According to GGA-PBE, Al3Ga3Sb5P (space group Cm) (remark: doubtful: it includes the strain energy of another functional's geometry) has an energy of mixing ΔE_mix (reference states: GaAlP2 and GaAlSb2, both in space group Cm) of 36.70 meV/atom.
At the PBE+D3(BJ) level, AlGaSbP (space group Cm) (remark: doubtful: it includes the strain energy of another functional's geometry) shows an energy of mixing ΔE_mix (reference states: GaAlP2 and GaAlSb2, both in space group Cm) of 59.94 meV/atom.